Q: What does PBEsol on HSE06 geometries give for an indium–oxygen divacancy (V_{In}–V_{O}) in InGaZnO4 (IGZO) (space group P2/m) (Ga and Zn ordered in rows, charge 0, spin 1/2, on the In site with 6 O at a mean 2.19 Å and the O site with 3 In and 1 Zn at a mean 2.12 Å, about Cs symmetry, nucleus: Zn with 5 O at 1.97 to 2.20 Å, 2.02 Å from the atom with the most spin) (remark: the isotropic part lacks core polarization)?
A: The ⁶⁷Zn isotropic hyperfine interaction A_iso is -25.1 MHz and the b(⁶⁷Zn) (hyperfine convention A∥ = a + 2b) is 6.69 MHz.

Q: What does r²SCAN+rVV10 give for the reaction Hf(MeCp)2Me(OMe) → C14H19HfO* + H* (by C-H scission; Hf(MeCp)2Me(OMe) = methoxo(methyl)bis(methylcyclopentadienyl)hafnium) at a full inhibitor layer of butanal (bound by butanal → C4H7O* + ½ H2; 3.8 per nm²) on Ru(0001) (clean surface) (lateral cell area: 1.57 nm²) (remark: not checked against measurements; a product has no bond to the surface, and might desorb; the inhibitors move aside, over an unknown barrier)?
A: The reaction energy from the separated reactants to the adsorbed products is 0.50 eV.

Task: estimate the r²SCAN+rVV10 result for the etch step (*NH)2(*O)SiF + HF(g) → (*NH)2SiF2 + *OH (HF breaking the Si-O back bond; NH in place of two of the site's O neighbours) on α-cristobalite SiO2(101) with 4.9 single silanols per nm² (1.63 nm² cell).
Answer: change in outward dipole moment per cell from the initial surface to the adsorbed products -0.13 e Å

Q: What does HSE06 on r²SCAN+rVV10 geometries give for a free-standing (100) film of 6 cation layers cut from non-polar orthorhombic (Pbcn) HfO2 (indexed on a 4.9 × 5.7 × 5.2 Å cell, with 1 H2O taken up on each face per 30 Å² cell) (remark: not checked against measurements; sensitive to the arrangement of H; the k-mesh can miss a band edge)?
A: The ionisation energy I (mean of top and bottom faces) is 7.92 eV, the Eea averaged over the two sides is 1.98 eV and the calculated bandgap energy (counting any surface states) is 5.94 eV.

Q: What does PBEsol ΔSCF on r²SCAN+rVV10 geometries give for a C atom (bonded to H and 2 C, and to Si of the surface) of intact adsorbed Pt(MeCp)Me3 on clean Si(100)-p(2×2) surface with asymmetric dimers (coverage = 0.85/nm2) (remark: not checked against measurements; partly dissociated, with a bond stretched by over 18%; at best metastable, as a reacted form is lower)?
A: The core-level C 1s binding-energy shift (relative to C bonded to H, 2 C and Pt in gaseous Pt(MeCp)Me3, 1.41, 1.43 and 2.33 Å from its heavy neighbours) is -0.75 eV.